Computed values

Within r2SCAN, an O vacancy near the interface of monoclinic HfO$_2$(001) on amorphous SiO$_2$ (site in the amorphous SiO$_2$ film, 3.4 Å off interface 1, CN = 2 (Si)) (remark: one site in one model; shallow levels aren't counted) is found to have a stable charge with the Fermi level at the VBM of monoclinic HfO2 of 2 e and a stable charge with the Fermi level at the CBM of monoclinic HfO2 of 0.00 e.